Calculated properties

According to HSE06 (partly with r2SCAN force constants) + T-matrix and Boltzmann transport, a Pb substitutional on C (Pb_C) in 4H-silicon carbide (polytype 4H, site C_h, charge state 0, N_def = 1E20 cm^-3) (remark: the same calculation in r2SCAN missed its lab check; from a small supercell, whose images affect the defect strongly) has a ⟨τ_ph-def⁻¹⟩ at 2 THz (IFC perturbation only) of 0.14 ns⁻¹, a ⟨τ_ph-def⁻¹⟩ at 3 THz (IFC perturbation only) of 0.72 ns⁻¹, a ⟨τ_ph-def⁻¹⟩ at 4 THz (IFC perturbation only) of 2.5 ns⁻¹, a ⟨τ_ph-def⁻¹⟩ at 6 THz (IFC perturbation only) of 24 ns⁻¹, a ⟨τ_ph-def⁻¹⟩ at 8 THz (IFC perturbation only) of 190 ns⁻¹ and a ⟨τ_ph-def⁻¹⟩ at 12 THz (IFC perturbation only) of 110 ns⁻¹.

At the r2SCAN + T-matrix and Boltzmann transport level, Zn on Al's site in wurtzite AlN (P63mc) (charge -1, no free-carrier scattering, 1e20 defects/cm³) (remark: this method missed its lab check on dopants that give free carriers; the defect's scattering is probably a little low) shows a ⟨τ_ph-def⁻¹⟩ at 2 THz (IFC perturbation only) of 0.073 ns⁻¹, a ⟨τ_ph-def⁻¹⟩ at 3 THz (IFC perturbation only) of 0.39 ns⁻¹, a ⟨τ_ph-def⁻¹⟩ at 4 THz (IFC perturbation only) of 1.4 ns⁻¹, a ⟨τ_ph-def⁻¹⟩ at 6 THz (IFC perturbation only) of 22 ns⁻¹, a ⟨τ_ph-def⁻¹⟩ at 8 THz (IFC perturbation only) of 70 ns⁻¹ and a ⟨τ_ph-def⁻¹⟩ at 12 THz (IFC perturbation only) of 63 ns⁻¹.

At the r2SCAN + T-matrix and Boltzmann transport level, a substitutional Te dopant (Te_C) in diamond (carbon) (N_defect = 1e20 cm^-3, charge state +2, free-carrier scattering omitted) (remark: this method missed its lab check on dopants that give free carriers) shows a ⟨τ_ph-def⁻¹⟩ at 4 THz (IFC perturbation only) of 0.19 ns⁻¹, a ⟨τ_ph-def⁻¹⟩ at 6 THz (IFC perturbation only) of 1.0 ns⁻¹, a ⟨τ_ph-def⁻¹⟩ at 8 THz (IFC perturbation only) of 3.7 ns⁻¹, a ⟨τ_ph-def⁻¹⟩ at 12 THz (IFC perturbation only) of 29 ns⁻¹, a ⟨τ_ph-def⁻¹⟩ at 16 THz (IFC perturbation only) of 160 ns⁻¹ and a ⟨τ_ph-def⁻¹⟩ at 24 THz (IFC perturbation only) of 96 ns⁻¹.